Computed values

Calculations on a hafnium-for-zinc substitution in Zn7MgSe8 (No. 216) (ordered alloy, Wyckoff position 4b, coordinated by 4 Se at an average distance of 2.47 Å) with DD-RSH-CAM (remark: a lower state may be missing) yield a photoluminescence linewidth at room temperature for recombination of a valence-band hole with the defect in charge state +1 of 0.31 eV.

With DFT-HSE06, we obtain for Si on Cd's site in Mg3CdTe4 (P-43m) (an ordered alloy) a photoluminescence linewidth at room temperature for recombination of a valence-band hole with the defect in charge state 0 of 0.36 eV.

With DFT-HSE06, we obtain for platinum in an interstitial position in rhombohedral TiBaO3 (remark: a lower state may be missing; this method missed its lab check on levels) a luminescence band width at room temperature for capture of an electron by the defect with charge +3 of 0.63 eV.

With DFT-HSE06, we obtain for Cu on Si's site in ZrSiO4 (I41/amd) (remark: this method missed its lab check on levels) a luminescence band width at room temperature for capture of an electron by the defect with charge -1 of 0.74 eV.